With r²SCAN, we obtain for the (10-1) surface plane of Ag8Hg3Ge4WO16 [#1] (remark: perhaps lowered by a distortion) a surface energy σ of 0.17 J/m2. With a hydrogen-like model (on r²SCAN's band mass), we obtain for carbon replacing arsenic (C_As) in Ga4As3P [#215] (remark: a hydrogen-like estimate) an acceptor ionization energy ΔEA from the valence band edge of 0.04 eV and a deepest defect energy level (above the VBM or below the CBM, whichever is closer) of 0.04 eV. With r²SCAN+rVV10, we obtain for the (100) surface plane of Tb3Se4 [#220] a surface energy σ of 0.78 J/m2. With r²SCAN, we obtain for V9Mo [Cmmm] a formation energy per atom of -0.02 eV atom⁻¹. With r²SCAN, we obtain for Ca2Al7 [#166] a formation energy per atom of -0.22 eV atom⁻¹. Calculations on KMg4Al9Si9O36 [#1] with r²SCAN yield a mass density of 2.57 g/cm^3, an E_hull (compound itself excluded from the hull) of 24 meV per atom and a cohesive energy per atom of 6.24 eV atom⁻¹. With r²SCAN+rVV10, we obtain for the (20-1) surface plane of AgAlTeS [#9] a surface energy σ of 0.53 J/m2. With r²SCAN+rVV10, we obtain for the (101) surface plane of Rb2SbBr5 [#62] an E_vac − E_VBM of 5.77 eV. With r²SCAN, we obtain for the (100) surface plane of AgAu5Al [#123] a surface energy σ of 1.00 J/m2. With r²SCAN, we obtain for W2Ir3B5 [#44] a magnetic moment per atom of 0.00 μB per atom. With r²SCAN+rVV10, we obtain for the (131) surface plane of CaBi2 [#63] a work function φ of 3.96 eV. With r²SCAN+rVV10, we obtain for LiSnBr3 [R3c] a compression modulus of 16 GPa. Calculations on the (100) surface plane of Ti8C7 [#225] (slab: large) with RPBE yield a DFT (RPBE) adsorption energy for H* of -1.00 eV. With r²SCAN+U, we obtain for Fe32O35 [#1] a compression modulus of 159 GPa. Calculations on lead polonide [#225] with r²SCAN+rVV10 yield a formation energy per atom of -0.34 eV atom⁻¹. With r²SCAN, we obtain for the (210) surface plane of TiIrGe [#62] a surface energy σ of 1.74 J/m2.